Calculated properties

Compound & Symmetry & Functional & Calculated bandgap energy [eV] \\
\hline
CuZnS2 & #115 & HSE06 hybrid DFT & 0.0 \\
Li4Fe2SiO7 & #2 & HSE06 hybrid DFT & 3.4 \\
HfTeSe & #11 & HSE06 hybrid DFT & 0.3 \\
Cu6CrO8 & #225 & HSE06 hybrid DFT & 1.9 \\